{"formula": "tetragonal scheelite VBiO4 (101) surface", "case": "9.3 Å film", "xc": "HLE16", "ionization energy [eV]": 7.69}
{"formula": "RbGeSbBr6 (11-20) surface", "sg": "P312", "case": "3.6 Å film", "xc": "PBEsol+D3(BJ)", "ionization energy [eV]": 5.83}
{"formula": "LaFAt2", "sg": "R3m", "case": "two-dimensional crystal, 1 layer", "xc": "TM", "ionization energy [eV]": 5.76}
{"formula": "PdTl2Cl6", "sg": "Fm-3m", "case": "(110) surface, 13.7 Å film", "xc": "r2SCAN", "ionization energy [eV]": 7.49}
{"formula": "scheelite-type VScO4 (001) surface", "sg": "I4_1/a", "case": "5.3 Å film", "xc": "HSE06", "ionization energy [eV]": 8.98}
{"formula": "InSe3", "sg": "P1", "case": "sheet, 1 layer", "xc": "PBEsol+D3(BJ)", "remark": "doubtful", "ionization energy [eV]": 5.06}
{"formula": "Zn3Be2SSe4 (100) surface", "sg": "I-4m2", "case": "3.8 Å film", "xc": "r2SCAN", "ionization energy [eV]": 5.76}
{"formula": "LaPTe", "sg": "Pnma", "case": "(010) surface, 4.0 Å film", "xc": "r2SCAN", "ionization energy [eV]": 5.34}